With r2SCAN+D3(BJ), we obtain for C22H32Se4 (space group P-1, No. 2) (on the lattice of C22H32S4) an average nearest-neighbour interatomic distance of 1.186 Å and an average Se-site bond length (2 nearest neighbors) of 1.888 Å.
Calculations on Hf3O8Ti (space group Cmmm, No. 65) (on the lattice of Hf3ZrO8) with r2SCAN yield an average nearest-neighbour interatomic distance of 2.169 Å and an average Ti-site bond length (8 nearest neighbors) of 2.158 Å.
Calculations on BrCl2Li2Rb (space group Immm, No. 71) (+1.6% uniaxial strain along [010], other dimensions held) with HSE06 yield an average nearest-neighbour interatomic distance of 2.618 Å, a smallest first-neighbour distance of rubidium of 3.468 Å and a maximum first-shell bond length around rubidium of 3.483 Å.
With r2SCAN, we obtain for SbSc4Te4 (space group I4/m, No. 87) (on the lattice of Sc4AsTe4) an average nearest-neighbour interatomic distance of 2.846 Å and an average Sb-site bond length (4 nearest neighbors) of 2.798 Å.
With r2SCAN, we obtain for V4W (space group I4/m, No. 87) (+2% biaxial strain in the (001) plane, other dimensions held) an average nearest-neighbour interatomic distance of 2.640 Å, a smallest first-neighbour distance of vanadium of 2.637 Å and a maximum first-shell bond length around vanadium of 3.094 Å.
Calculations on GaMnRh2 (space group Fm-3m, No. 225) (spins up-up-down-down) with PBEsol yield an average nearest-neighbour interatomic distance of 2.585 Å.
With r2SCAN, we obtain for NiRh5 (space group Cmmm, No. 65) (on the lattice of Rh5Pt) an average nearest-neighbour interatomic distance of 2.688 Å and an average Ni-site bond length (12 nearest neighbors) of 2.693 Å.
With r2SCAN, we obtain for Mo2Ta (space group Fd-3m, No. 227) an average nearest-neighbour interatomic distance of 2.770 Å, a lattice parameter along the a axis of 7.408 Å and an average Mo-site bond length (6 nearest neighbors) of 2.619 Å.